| formula | symmetry | system | theory | refractive index at 589 nm | birefringence at 589 nm |
|---|---|---|---|---|---|
| LaCu2BS4 | I-42m | gap: HSE06, wavelength: 589, thickness: 500 | r2SCAN with independent particles and HSE06's gap, at 589 nm | 3.07 | 0.291 |